{"compound": "melt-quenched amorphous InGaZnO4 (quench rate 270 K/ps)", "system": "In atom (bonded to 6 O; 3.85 Å from the defect) at an O vacancy with one H 3.5 Å away (charge -1; as H on metal; the missing O was bonded to 1 In and 3 Zn; the metals nearest to the vacant site are In at 1.6 Å, In at 1.8 Å, Zn at 2.0 Å, Zn at 3.6 Å and In at 3.9 Å)", "method": "HSE06 on r2SCAN geometries", "remark": "such values missed their lab check, which had only other elements; a learned potential made the glass; metals trap two of the electrons, and in HSE06 such forms are almost never as stable as charge +1; includes a lasting rearrangement of the glass", "quadrupole coupling C_Q of ¹¹⁵In [MHz]": 172}
{"compound": "SiCN cluster model Si(CH3)2(NH2)-NHSiH3 at the first transition state of its NH3-facilitated Si–N hydrolysis in water", "system": "3 further explicit waters, etchant at 1 mol/L, associative path; at this point: Si-O forms and H transfer", "method": "B3LYP-D4/C-PCM", "Si-N distance (bond to the leaving group) [Å]": 1.730, "magnitude of the imaginary frequency [cm-1]": 62, "Si-O distance (forming bond) [Å]": 2.871, "angle between the forming bond and the bond to the leaving group [degrees]": 75}
{"compound": "AlN", "system": "complex formed by a Sc substitutional on Al and a N monovacancy (Sc_{Al}–V_{N}), charge +2, spin 1/2, about Cs symmetry, nucleus: Al with 4 N at 1.86 to 1.91 Å, 6.17 Å from the atom with the most spin, mean of 2 alike", "method": "DFT-HSE06", "remark": "the isotropic part lacks core polarization", "isotropic ²⁷Al hyperfine coupling a [MHz]": 5.73, "axial ²⁷Al hyperfine coupling b (A∥ = a + 2b) [MHz]": 0.58}
{"compound": "bare Ru(0001)", "system": "band of the skeletal bend at C bonded to O and W (mixed with the skeletal bend at W bonded to five C and four Ru; the higher in wavenumber of 2 such; 5 modes per cell) at the reacting site before the step W(CO)5* → W(CO)4* + CO* (earlier: W(CO)6 dissociates at its bond to CO), 1.0 nm² cell", "method": "rev-vdW-DF2", "remark": "not checked against measurements", "infrared intensity (per cell, field normal to the surface) [km/mol]": 22}
{"compound": "amorphous SiO2 with 4.1 OH groups/nm²", "system": "Si atom (in C2H7O3Si; bonded to 3 O, and to O of the surface) of the adsorbed product of the step O-Si(OMe)3* + H2O → O-Si(OH)(OMe)2* + MeOH (earlier: Si(OMe)4 binds at O-H and loses OMe as MeOH), surface coverage 0.69 nm⁻²", "method": "r2SCAN ΔSCF on r2SCAN+rVV10 geometries", "remark": "its lab check passed, but had no case like this; one small patch, and a learned potential made the glass; the surface is metastable, as it has a lower form; the product may have lower forms", "core-level Si 2p3/2 binding energy (from the vacuum level of the adsorbate-free surface, calibrated to one measured line) [eV]": 108.19, "core-level Si 2p3/2 binding-energy shift (relative to the substrate's own line) [eV]": -0.67, "initial-state part of the Si 2p3/2 shift (relative to the substrate's own line) [eV]": -0.97, "final-state (screening) part of the Si 2p3/2 shift (relative to the substrate's own line) [eV]": 0.30}
{"compound": "monoclinic HfO2", "space_group": "P21/c", "system": "In on Hf's site next to Nb on Hf's site, net spin 1 μB at charge -1 and 2 μB at charge -2, in a metastable form at charge -1", "method": "HISS + one-dimensional multiphonon theory with HSE06 coupling", "remark": "the pair isn't bound at some charges; such values missed their lab check badly, and real capture can be far faster", "direct multiphonon capture cross-section at 300 K (electron capture at charge -1) [cm²]": 1.6e-17}
{"compound": "amorphous In-Ga oxide (In:Ga = 1:1)", "system": "O atom (neighbours Ga at 1.83 Å (which has 3 O), In at 2.06 Å (6 O), In at 2.10 Å (5 O); 2.4 Å from the defect) at an O vacancy holding one H (charge -1; as H on metal; the missing O was bonded to 1 In and 3 Ga; nearest metals In at 1.5 Å, Ga at 1.7 Å, Ga at 2.1 Å, Ga at 2.7 Å and Ga at 3.0 Å)", "method": "DFT-r2SCAN", "remark": "such values missed their lab check; a learned potential made the glass; metals trap two of the electrons, and in HSE06 such forms are almost never as stable as charge +1; includes a lasting rearrangement of the glass; the sign means little, as η is near 1", "quadrupole coupling C_Q of ¹⁷O [MHz]": -4.23, "field-gradient asymmetry η": 0.87}
{"compound": "MgF2", "space_group": "P42/mnm", "system": "rutile type, tensile loading in the [001] direction, transverse and shear stresses relaxed", "method": "RPBE", "true tensile stress (at 15% tensile strain) [GPa]": 14.5, "true tensile stress (at 17.5% tensile strain) [GPa]": 15.6}
{"compound": "a-HfO2/a-In2O3 stack", "system": "interstitial H (charge +1; 1.0 Å into the amorphous In2O3 from the interface; nearest its centre are H at 0.0 Å, O at 1.0 Å and O at 1.6 Å) in a stack", "method": "PBEsol on HSE06 geometries", "remark": "atoms' shifts narrowly missed their lab check; one small model of the interface", "initial-state O 1s binding-energy shift caused by the defect (one atom 3.3 Å from the defect's centre, the 2nd highest in value of 3 sorts there) [eV]": 0.18, "initial-state O 1s binding-energy shift caused by the defect (mean over 2 atoms 3.3 Å from the defect's centre, the highest in value of 3 sorts there) [eV]": 0.26, "initial-state In 3d binding-energy shift caused by the defect (one atom 3.5 Å from the defect's centre) [eV]": 0.27}
{"compound": "In-Ga-Zn oxide (amorphous, 4:1:1 metal atomic ratio)", "system": "In atom (bonded to 6 O at 2.11 to 2.54 Å), quenched sample no. 7, free of defects", "method": "DFT-r2SCAN", "remark": "such values missed their lab check, which had only other elements; a learned potential made the glass", "quadrupole coupling C_Q of ¹¹⁵In [MHz]": 177, "field-gradient asymmetry η": 0.68}
{"compound": "MgO", "space_group": "Fm-3m", "system": "Li on Mg's site next to Li on Mg's site, in its lowest form at each charge", "method": "DFT-r2SCAN", "remark": "the pair may not be bound; not checked against measurements", "relaxation volume (charge -2, Fermi level at the valence band top) [Å³]": 2.0, "relaxation volume (charge -2, Fermi level at the conduction band bottom) [Å³]": -17.6, "slope of the formation energy with tensile biaxial strain in the (001) plane (charge -2, Fermi level at the valence band top, minimum over orientations) [meV/%]": -33, "slope of the formation energy with tensile biaxial strain in the (001) plane (charge -2, Fermi level at the valence band top, maximum over orientations) [meV/%]": -27, "slope of the formation energy with tensile strain under uniaxial stress along [110] (charge -2, Fermi level at the valence band top, minimum over orientations) [meV/%]": -15, "slope of the formation energy with tensile strain under uniaxial stress along [110] (charge -2, Fermi level at the valence band top, maximum over orientations) [meV/%]": -13}
{"compound": "Si2CN4", "space_group": "Aea2", "system": "Er on C's site", "method": "DFT-HSE06", "remark": "the host's gap may be too narrow; not checked against measurements; 4f levels left out", "transition level above valence band (+3/+2) [eV]": 1.17, "transition level below conduction band (+3/+2) [eV]": 4.61}